Calculated properties

[transition-state theory on PBEsol] a single W adatom on Ru(10-10) (remark: the same calculation in r2SCAN+rVV10 missed its lab check on barriers): rate per path of hopping in the easiest direction (25 °C) = 69000 s⁻¹, rate per path of hopping in the easiest direction (100 °C) = 2.4e+06 s⁻¹, rate per path of hopping in the easiest direction (250 °C) = 1.3e+08 s⁻¹, rate per path of hopping in the easiest direction (400 °C) = 1.2e+09 s⁻¹
[transition-state theory on HSE06//r2SCAN+rVV10 with r2SCAN+rVV10's prefactor] one Ag adatom on Si(111):H (one H on each surface Si) (remark: the same calculation in r2SCAN+rVV10 missed its lab check on barriers; the program warned about an electronic state; only a scale, as the barrier is under 3 kT): rate per path of hopping in the easiest direction (25 °C) = 1.4e+12 s⁻¹, rate per path of hopping in the easiest direction (100 °C) = 1.5e+12 s⁻¹, rate per path of hopping in the easiest direction (250 °C) = 1.6e+12 s⁻¹, rate per path of hopping in the easiest direction (400 °C) = 1.7e+12 s⁻¹
[transition-state theory on r2SCAN+rVV10] single adatom of Co on Cu(100) with one quarter of its top-layer sites taken by In (remark: not checked against measurements; the adatom is metastable, as it's lower once it enters or rearranges the surface; the added element's arrangement is assumed): rate per path of hopping in the easiest direction (25 °C) = 1400 s⁻¹, rate per path of hopping in the easiest direction (100 °C) = 120000 s⁻¹, rate per path of hopping in the easiest direction (250 °C) = 1.8e+07 s⁻¹, rate per path of hopping in the easiest direction (400 °C) = 2.9e+08 s⁻¹
[transition-state theory on r2SCAN+rVV10] single Fe adatom on clean TiN(100) (remark: this method missed its lab check on barriers): rate per path of hopping in the easiest direction (25 °C) = 230 s⁻¹, rate per path of hopping in the easiest direction (100 °C) = 24000 s⁻¹, rate per path of hopping in the easiest direction (250 °C) = 4.5e+06 s⁻¹, rate per path of hopping in the easiest direction (400 °C) = 8.4e+07 s⁻¹
[transition-state theory on RPBE] single adatom of Ru on Co(0001) with one quarter of its top-layer sites taken by Mo (remark: not checked against measurements; functionals disagree on its spin; the added element's arrangement is assumed): rate per path of hopping in the easiest direction (25 °C) = 8e+08 s⁻¹, rate per path of hopping in the easiest direction (100 °C) = 4.1e+09 s⁻¹, rate per path of hopping in the easiest direction (250 °C) = 2.6e+10 s⁻¹, rate per path of hopping in the easiest direction (400 °C) = 7.4e+10 s⁻¹
[transition-state theory on PBEsol] lone Ir atom adsorbed on Ti(0001) with both in-plane lattice constants expanded by 3% (remark: not checked against measurements): rate per path of hopping in the easiest direction (25 °C) = 3.8e+06 s⁻¹, rate per path of hopping in the easiest direction (100 °C) = 5.6e+07 s⁻¹, rate per path of hopping in the easiest direction (250 °C) = 1.2e+09 s⁻¹, rate per path of hopping in the easiest direction (400 °C) = 6.5e+09 s⁻¹
[transition-state theory on PBEsol with r2SCAN+rVV10's prefactor] single Mo adatom on a 3% biaxially stretched Mo(110) surface (remark: not checked against measurements): rate per path of hopping in the easiest direction (25 °C) = 76 s⁻¹, rate per path of hopping in the easiest direction (100 °C) = 9200 s⁻¹, rate per path of hopping in the easiest direction (250 °C) = 2.2e+06 s⁻¹, rate per path of hopping in the easiest direction (400 °C) = 4.6e+07 s⁻¹
[transition-state theory on RPBE with r2SCAN+rVV10's prefactor] single Mo atom adsorbed on W(110) at a biaxial strain of −1.5% (remark: not checked against measurements): rate per path of hopping in the easiest direction (25 °C) = 0.26 s⁻¹, rate per path of hopping in the easiest direction (100 °C) = 100 s⁻¹, rate per path of hopping in the easiest direction (250 °C) = 90000 s⁻¹, rate per path of hopping in the easiest direction (400 °C) = 3.9e+06 s⁻¹
[transition-state theory on RPBE with r2SCAN+rVV10's prefactor] isolated Mo adatom on Mo-doped Ta(110) (25% substitution in the first layer) (remark: not checked against measurements; the added element's arrangement is assumed): rate per path of hopping in the easiest direction (25 °C) = 2.6e-06 s⁻¹, rate per path of hopping in the easiest direction (100 °C) = 0.011 s⁻¹, rate per path of hopping in the easiest direction (250 °C) = 150 s⁻¹, rate per path of hopping in the easiest direction (400 °C) = 30000 s⁻¹
[transition-state theory on PBEsol] Cu on Rh(111)-supported pseudomorphic bilayer Ir (one adatom) (remark: not checked against measurements; the added element's arrangement is assumed; only a scale, as the barrier is under 3 kT): rate per path of hopping in the easiest direction (400 °C) = 1.5e+11 s⁻¹
[transition-state theory on RPBE with rev-vdW-DF2's prefactor] isolated Si atom on pristine W₂N(001) (tetragonal, prototype β-Mo₂N) (remark: the same calculation in r2SCAN+rVV10 missed its lab check on barriers; the surface is metastable, as it has a lower form): rate per path of hopping in the easiest direction (25 °C) = 1.6e-14 s⁻¹, rate per path of hopping in the easiest direction (100 °C) = 3.6e-09 s⁻¹, rate per path of hopping in the easiest direction (250 °C) = 0.0045 s⁻¹, rate per path of hopping in the easiest direction (400 °C) = 11 s⁻¹
[transition-state theory on PBEsol with r2SCAN+rVV10's prefactor] a single F adatom on bare AlN(10-10) (remark: the same calculation in r2SCAN+rVV10 missed its lab check on barriers; the saddle is unconfirmed; the prefactor is assumed, and may be tenfold off): rate per path of hopping in the easiest direction (25 °C) = 3.7e+07 s⁻¹, rate per path of hopping in the easiest direction (100 °C) = 5.5e+08 s⁻¹, rate per path of hopping in the easiest direction (250 °C) = 1.2e+10 s⁻¹, rate per path of hopping in the easiest direction (400 °C) = 6.9e+10 s⁻¹